Calculated properties

At the DFT (r2SCAN) level, V_O in a-In-Zn-O (In:Zn = 1:1) (average of O sites with first-shell composition In1Zn2) (remark: a learned potential made the glass; not checked against measurements) shows an energy relative to the mean O site, charge state +2 of -0.05 eV.
At the DFT (PBEsol) level, wurtzite AlN containing 33.3 at.% yttrium relative to total cations (film orientation (0001), -1% biaxial strain, Al$_{32}$Y$_{16}$N$_{48}$ simulation cell, one quasi-random structure) (remark: not checked against measurements) shows a piezoelectrically stiffened longitudinal sound velocity along the c axis of 7.84 km/s.
According to PBE0-D3(BJ)//ωB97X-D3(BJ), the gas-phase dissociative electron attachment e⁻ + HfCp2(OH)2 → HfCp(OH)2⁻ + Cp (remark: not checked against measurements) has an E$_{th}$ (thermochemical, 0 K) of 3.50 eV.
At the LAK + defect scattering theory level, a N interstitial defect (N$_{i}$) in rhodium silicide (RhSi) [P2$_{1}$3, #198] (remark: not checked against measurements; only the initial slope, as a whole at.% may add far less; may not be converged with the cell's size) shows a dilute-limit defect resistivity per at.% of 455 μΩ cm per at.%.
At the DD-r2SCAN level, a substitutional P impurity at the O site (P$_{O}$) in IGZO (InGaZnO$_{4}$) [P2/m, #10] (cation-ordered model, O sublattice site surrounded by 3 In + 1 Zn at 2.12 Å on average, spin moment 0 μB at charge +7 and 1 μB at charge +6, higher-energy local minimum at charge +7) (remark: it has rearranged away from the named sites; one charge is never the lowest (negative U); an unsure charge correction) shows a charge-state transition level (6+/7+) referenced to the VBM of 1.16 eV and a charge-state transition level (6+/7+) under the CBM of 2.92 eV.
At the DFT (PBEsol) level, the band of the O-H stretch of weakly hydrogen-bonded OH bonded to Si (2 modes per cell) at the reacting site before the step O-H* + HfCp(NMe2)3 → O-Hf(C5H5)(NMe2)2* + HNMe2 on α-cristobalite SiO2(101) with 4.9 single silanols per nm² (1.6 nm² cell) shows an average length of the bonds undergoing the stretching vibration of 0.985 Å.
According to ωB97M-V//ωB97X-D3(BJ), the breakup of the free negative ion SiFCl$_{2}$Br⁻ into SiFCl$_{2}$⁻ and Br fragments (remark: not checked against measurements) has a ΔE$_{diss}$(0 K) of 1.91 eV.
At the r2SCAN-D4//ωB97X-D3(BJ) level, the gas-phase electron-impact dissociative ionization e + Rh(NH$_{2}$)$_{2}$ → Rh(NH$_{2}$)⁺ + NH$_{2}$ + 2e (remark: not checked against measurements) shows an E$_{th}$ (thermochemical, 0 K) of 10.33 eV.
At the DFT (r2SCAN) level, Hf3Ni4Ge4 [Immm] (r2SCAN structure, axes a < b < c) shows an average carrier speed at the Fermi level of 3.71 ×10⁵ m/s.
According to transition-state theory on optB88-vdW//r2SCAN+rVV10, bis(ethylcyclopentadienyl)ruthenium adsorbed on a full inhibitor layer of benzenethiol (bound by PhSH → C6H5S* + ½ H2; 5.4 per nm²), less one molecule per cell, on bare Cu(111) (1.48 nm² cell) (remark: not checked against measurements; with estimated vibrations) has a 150 °C rate constant for desorption as the intact molecule, as log10(k/s⁻¹) of 10.7, a 250 °C rate constant for desorption as the intact molecule, as log10(k/s⁻¹) of 12.1 and a 350 °C rate constant for desorption as the intact molecule, as log10(k/s⁻¹) of 13.1.
According to unimolecular rate theory on ωB97M(2)//PBE0-D3(BJ), gaseous CHCCCH (10 Pa mixed with 100 Pa of N$_{2}$) (remark: the same calculation in ωB97M-V missed its lab check on main-group rates; faster routes may be missing) has an upper-limit log10 k$_{tot}$ (k$_{tot}$ in s⁻¹), single-step unimolecular dissociation, all channels, 100 °C of -60.7, an upper-limit log10 k$_{tot}$ (k$_{tot}$ in s⁻¹), single-step unimolecular dissociation, all channels, 200 °C of -44.2, an upper-limit log10 k$_{tot}$ (k$_{tot}$ in s⁻¹), single-step unimolecular dissociation, all channels, 300 °C of -33.4 and an upper-limit log10 k$_{tot}$ (k$_{tot}$ in s⁻¹), single-step unimolecular dissociation, all channels, 400 °C of -25.9.
At the ωB97M-V//ωB97X-D3(BJ) level, the gas-phase dissociation Mn(MeCp)(CO)2⁺ → Mn(MeCp)(CO)⁺ + CO (remark: not checked against measurements) shows a ΔE$_{diss}$(0 K) of 0.55 eV.